Relaxed structures from a DFT study of RuCpEt(CO)2 adsorbed on amorphous Si2N2O with 1.7 NH2, 3.4 OH and 3.4 NH per nm²

They can include metastable forms and reference structures, such as a clean host or a free molecule. Learned potentials proposed many of the starting structures, and made any amorphous part.

A slab (C9H34N38O20RuSi35), relaxed in r2SCAN+rVV10 with the first 43 atoms held:
137
Lattice="10.922 0 0 0.0679 10.7905 0 0 0 33" pbc="T T F"
H 0.708 9.594 5
H 10.115 7.177 5.79
N 0.896 10.101 5.853
H 7.609 5.787 5.981
H 4.85 7.588 6.139
H 3.106 3.447 6.18
H 0.412 4.178 6.151
H 6.426 8.573 6.28
H 3.903 5.499 6.486
H 7.761 3.693 6.649
O 9.733 1.228 6.785
H 4.053 0.94 6.923
N 7.094 8.241 6.956
Si 10.594 10.637 6.956
N 2.712 3.195 7.079
Si 4.576 6.609 7.206
Si 7.427 6.565 7.23
Si 10.137 7.73 7.165
N 9.49 9.339 7.226
N 7.232 0.273 7.261
Si 1.631 9.395 7.302
H 3.095 9.39 7.338
N 7.762 3.068 7.436
Si 1.142 3.917 7.402
H 6.286 0.528 7.525
Si 8.35 1.5 7.583
N 0.922 7.84 7.628
Si 3.59 1.934 7.909
Si 7.85 9.495 7.861
N 6.018 6.035 8.082
N 8.939 6.819 8.06
N 0.775 10.541 8.269
N 3.588 7.161 8.469
O 0.424 2.97 8.571
N 1.164 5.246 8.554
Si 1.85 6.815 8.665
O 4.874 2.335 8.835
O 2.588 1.441 9.069
Si 8.107 3.356 9.133
N 8.503 1.684 9.304
N 9.365 4.446 9.44
Si 9.002 6.091 9.548
Si 0.161 4.258 9.594
Si 1.457 0.442 9.606
N 7.651 9.658 9.616
Si 6.16 5.466 9.728
N 6.686 3.828 9.955
Si 3.834 7.181 10.187
Si 7.763 0.537 10.255
Si 5.568 2.562 10.29
O 10.336 6.604 10.294
N 2.102 7.258 10.347
O 2.449 10.037 10.265
N 7.522 6.31 10.383
O 4.796 5.895 10.499
N 0.43 1.043 10.883
N 6.266 1.107 10.971
O 4.386 8.386 11.132
Si 1.802 8.785 11.062
N 0.13 9.109 11.065
O 4.598 3.358 11.302
N 0.425 4.018 11.323
Si 7.954 9.215 11.333
Si 10.419 7.643 11.55
N 8.797 10.733 11.538
Si 10.464 10.615 11.675
Si 0.837 2.414 11.869
Si 7.995 6.412 12.024
N 8.821 7.914 11.973
N 2.454 2.217 12.334
N 6.64 9.345 12.446
Si 5.931 0.192 12.472
Si 3.682 3.362 12.604
Si 10.744 5.077 12.7
N 8.982 5.154 12.746
N 0.36 6.748 12.704
N 2.3 8.7 12.713
Si 3.981 8.986 12.653
N 4.317 10.688 12.776
O 3.167 4.805 13.101
O 10.905 2.148 13.267
N 6.862 6.446 13.276
O 10.729 10.471 13.302
Si 3.249 1.129 13.438
O 6.611 1.048 13.697
Si 6.435 8.087 13.717
Si 1.371 7.686 13.77
N 4.366 2.431 13.898
N 4.758 8.181 13.924
O 6.759 3.771 13.968
Si 7.728 5.079 13.993
Si 0.331 0.875 14.232
N 0.591 4.579 14.156
H 4.246 7.385 14.294
Si 6.014 2.385 14.415
N 2.011 0.688 14.538
H 0.344 3.664 14.499
Si 2.236 5.014 14.454
H 10.798 9.123 14.504
N 2.34 6.676 14.744
O 0.497 8.492 14.898
O 7.288 8.46 15.064
H 2.23 0.006 15.255
H 7.818 7.723 15.398
H 3.361 3.412 15.454
N 8.413 5.387 15.522
H 9.532 0.896 15.642
H 9.425 5.401 15.559
O 10.493 0.953 15.66
O 2.795 4.157 15.72
H 2.494 6.999 15.693
N 6.288 2.208 16.088
O 5.503 5.908 16.329
H 8.023 4.966 16.35
O 4.446 10.231 16.382
H 6.009 1.333 16.509
H 6.044 2.978 16.695
C 4.882 6.651 16.959
C 4.242 9.255 16.962
H 0.954 8.118 17.205
H 1.828 5.597 17.602
C 1.545 7.769 18.042
Ru 3.849 7.773 17.999
C 2 6.445 18.249
H 6.421 8.588 18.384
C 5.656 8.247 19.082
C 2.025 8.567 19.133
H 6.46 6.237 19.283
H 1.842 9.622 19.271
C 2.758 6.412 19.464
H 5.397 9.096 19.72
H 3.217 5.54 19.901
C 6.186 7.089 19.909
C 2.754 7.725 20.008
H 7.085 7.386 20.463
H 5.459 6.732 20.642
H 3.253 8.036 20.913

A slab (C9H34N38O20RuSi35), relaxed in r2SCAN+rVV10 with the first 43 atoms held:
137
Lattice="10.922 0 0 0.0679 10.7905 0 0 0 33" pbc="T T F"
H 0.708 9.594 5
H 10.115 7.177 5.79
N 0.896 10.101 5.853
H 7.609 5.787 5.981
H 4.85 7.588 6.139
H 3.106 3.447 6.18
H 0.412 4.178 6.151
H 6.426 8.573 6.28
H 3.903 5.499 6.486
H 7.761 3.693 6.649
O 9.733 1.228 6.785
H 4.053 0.94 6.923
N 7.094 8.241 6.956
Si 10.594 10.637 6.956
N 2.712 3.195 7.079
Si 4.576 6.609 7.206
Si 7.427 6.565 7.23
Si 10.137 7.73 7.165
N 9.49 9.339 7.226
N 7.232 0.273 7.261
Si 1.631 9.395 7.302
H 3.095 9.39 7.338
N 7.762 3.068 7.436
Si 1.142 3.917 7.402
H 6.286 0.528 7.525
Si 8.35 1.5 7.583
N 0.922 7.84 7.628
Si 3.59 1.934 7.909
Si 7.85 9.495 7.861
N 6.018 6.035 8.082
N 8.939 6.819 8.06
N 0.775 10.541 8.269
N 3.588 7.161 8.469
O 0.424 2.97 8.571
N 1.164 5.246 8.554
Si 1.85 6.815 8.665
O 4.874 2.335 8.835
O 2.588 1.441 9.069
Si 8.107 3.356 9.133
N 8.503 1.684 9.304
N 9.365 4.446 9.44
Si 9.002 6.091 9.548
Si 0.161 4.258 9.594
Si 1.458 0.439 9.608
N 7.653 9.656 9.614
Si 6.16 5.466 9.727
N 6.687 3.828 9.954
Si 3.834 7.179 10.19
Si 7.766 0.536 10.254
Si 5.569 2.564 10.289
O 10.334 6.608 10.292
N 2.103 7.258 10.347
O 2.448 10.035 10.273
N 7.521 6.31 10.384
O 4.795 5.892 10.498
N 0.43 1.04 10.884
N 6.266 1.106 10.964
O 4.389 8.374 11.149
Si 1.806 8.78 11.072
N 0.133 9.107 11.079
O 4.603 3.361 11.302
N 0.42 4.018 11.321
Si 7.955 9.213 11.33
N 8.798 10.73 11.537
Si 10.42 7.64 11.555
Si 10.465 10.615 11.683
Si 0.832 2.415 11.865
Si 7.992 6.411 12.027
N 8.82 7.912 11.978
N 2.451 2.228 12.325
N 6.634 9.345 12.434
Si 5.924 0.194 12.459
Si 3.677 3.374 12.598
Si 10.742 5.071 12.7
N 8.978 5.151 12.748
N 0.364 6.737 12.699
N 2.309 8.681 12.723
Si 3.985 8.986 12.666
N 4.31 10.695 12.762
O 3.162 4.822 13.091
O 10.9 2.15 13.259
N 6.863 6.451 13.286
O 10.726 10.476 13.31
Si 3.24 1.135 13.427
O 6.605 1.052 13.684
Si 6.445 8.099 13.715
Si 1.371 7.672 13.778
N 4.359 2.438 13.892
O 6.736 3.784 13.988
Si 7.731 5.074 13.997
N 4.777 8.223 13.96
Si 0.331 0.885 14.236
N 0.587 4.575 14.156
Si 6.006 2.381 14.413
H 4.236 7.496 14.421
N 2.011 0.694 14.529
H 0.326 3.673 14.525
Si 2.23 5.008 14.451
H 10.802 9.122 14.484
N 2.345 6.672 14.78
O 0.471 8.467 14.884
O 7.328 8.478 15.044
H 2.229 0.024 15.261
H 7.975 7.803 15.286
H 3.344 3.355 15.365
N 8.403 5.36 15.53
H 9.41 5.45 15.586
H 9.537 0.923 15.655
O 10.497 0.982 15.662
O 2.813 4.112 15.678
H 2.237 6.913 15.761
H 4.949 5.808 15.988
N 6.284 2.174 16.079
H 8.029 4.926 16.359
H 6.112 1.268 16.488
H 6.045 2.908 16.73
O 3.207 9.575 16.739
C 5.17 5.9 17.041
H 6.569 7.646 17.13
H 0.743 7.939 17.393
C 3.437 8.647 17.388
H 1.923 5.704 17.498
C 6.038 6.866 17.653
H 3.935 4.276 17.922
C 4.655 5.066 18.069
H 10.716 6.77 18.304
C 0.741 7.328 18.298
C 1.92 6.377 18.36
Ru 3.912 7.208 18.438
C 6.044 6.625 19.045
H 1.855 5.745 19.25
H 0.717 8.007 19.153
C 5.178 5.512 19.31
H 6.598 7.185 19.782
C 3.364 8.129 19.945
H 4.978 5.078 20.277
O 3.052 8.698 20.896
